Compound & Space group & Case & Method & Result \\
\hline
monoclinic GaAu2Sr & C2/m & keeping the SrCu2Ga lattice & HISS & lowest zone-center optical phonon frequency (negative if imaginary) 76.06 cm^-1 \\
tetragonal Bi3Mg4K & P4/mmm & - & DFT-r2SCAN & lowest zone-center optical phonon frequency (negative if imaginary) 41.70 cm^-1; average lattice thermal conductivity at 300 K 1.427 W/m·K; phonon thermal conductivity perpendicular to the c-axis at 300 K 1.932 W/m·K; lattice thermal conductivity κL along c at 300 K 0.416 W/m·K; average κL at 300 K (isotopically pure) 1.473 W/m·K \\